DFT results

Compound  Symmetry  Method  Remark  Formation energy [eV per atom]  experiment
S2 Se1 Te1 Zn4  Pm, no. 6  PBE+D3  doubtful: it includes the strain energy of another functional's geometry  -0.7  -
Hf1 Mo2 W2 Zr1  Imm2, no. 44  r2SCAN  doubtful: it includes the strain energy of another functional's geometry  -0.1  -
Al1 Ga1 In1 Sb3  P3m1, no. 156  PBE  -  -0.1  -
Li2CoTiO4  C2/m  PBE  -  -2.1  -
AlGa3H12  R-3m  r2SCAN  -  0.2  -
Pt1 Se3 Te1 Ti1  Cm, no. 8  rev-vdW-DF2  doubtful: it includes the strain energy of another functional's geometry  -0.6  -
AgInBr4  P21/c  PBEsol+D3(BJ)  -  -0.9  -
C1 Ge6 Si7  Cm, no. 8  PBE  -  0.1  -
Ge2BiSbTe5  Cm  MACE-MPA-0 (machine-learned potential)  -  -0.1  -
Mo1 S2 Se2 Sn1  Pm, no. 6  r2SCAN+rVV10  doubtful: it includes the strain energy of another functional's geometry  -0.5  -
Nb1 S1 Se1  R3m, no. 160  MS2  doubtful: it includes the strain energy of another functional's geometry  -1.0  -
Fe₂O₃ (ferric oxide)  R3̄c, no. 167  LDA  doubtful: it includes the strain energy of another functional's geometry  -1.6  formation enthalpy -825 kJ/mol (dehydrated at 400 C)
ordered Ta₀.₅Nb₀.₅C  P6̄m2, no. 187  LDA  doubtful: it includes the strain energy of another functional's geometry  -0.5  -
TiGeO4  Cmmm  PBE  -  -2.3  -
ZrS₂ (zirconium disulfide)  P6₃/mmc, no. 194  PET-OMat-S (machine-learned potential)  doubtful: it includes the strain energy of another functional's geometry  -1.4  ZrS2 (hexagonal, P-3m1): formation enthalpy -577.4 kJ/mol (298 K)
Al1 Ga1 O3  R3c, no. 161  LDA  doubtful: it includes the strain energy of another functional's geometry  -2.8  -
Hf2 S1 Se5 Zr1  Cm, no. 8  PBE+D3(BJ)  -  -1.4  -
Co1 Rh1  P6₃/mmc, no. 194  MACE-MPA-0 (machine-learned potential)  -  0.1  -
Br4 F2 Zn3  I4/mmm, no. 139  PET-MAD-S 1.6 (machine-learned potential)  -  -1.4  -
MgGeN2  R3m  PET-MAD-S 1.6 (machine-learned potential)  -  -0.5  -
Al8 Nb1 Ni4 Ta1 Ti2  Fmm2, no. 42  r2SCAN  doubtful: it includes the strain energy of another functional's geometry  -0.3  -
Pd3Pt5Se8  P1  r2SCAN  doubtful: it includes the strain energy of another functional's geometry  -0.4  -
Hf1 Nb1 S4  P2/m, no. 10  PBE+D3(BJ)  -  -1.4  -
ordered Hf₀.₄Zr₀.₆N  Immm, no. 71  PBE  doubtful: it includes the strain energy of another functional's geometry  -1.8  -